Calculations on monolayer H-MoTe2 on a polar monolayer of CuInP2S6 (√3×√3 on 1×1 cells, rotated by 30°, the polar layer strained to fit, the polar layer's dipole away from H-MoTe2, which lies on its side without the Cu) with rev-vdW-DF2 with spin-orbit coupling (remark: not checked against measurements) yield a valence band maximum relative to the vacuum above (at Γ in the supercell's folded zone) of -4.973 eV, a layer-projected weight of the valence band maximum (VBM) on layer 1 from the bottom of 2 %, a layer-projected weight of the valence band maximum (VBM) on layer 2 from the bottom of 98 %, an E$_{C}$(supercell Γ) − E$_{vac}$(top) of -4.674 eV, a CBM weight on layer 1 from the bottom of 88 % and a CBM weight on layer 2 from the bottom of 12 %. With rev-vdW-DF2 with spin-orbit coupling, we obtain for a bilayer of WSSe (S-W-Se from the bottom) on MoSSe (Se-Mo-S from the bottom) in AbA BaB stacking (site order bottom to top, uppercase = anion, coherently strained layers) (remark: not checked against measurements) a VB edge position at Γ relative to E$_{vac}$ on the upper side of -4.812 eV, a layer-projected weight of the valence band maximum (VBM) on layer 1 from the bottom of 44 %, a layer-projected weight of the valence band maximum (VBM) on layer 2 from the bottom of 56 %, a conduction band edge at a fraction 0.52 of the path from Γ to K with respect to the vacuum level above the slab of -3.856 eV, a CBM weight on layer 1 from the bottom of 71 % and a CBM weight on layer 2 from the bottom of 29 %.